With DFT-HSE06, we obtain for K₂NaAlP₂ (potassium sodium aluminum phosphide) (space group Ibam, No. 72) an atomic volume of 25.3 Å³/atom.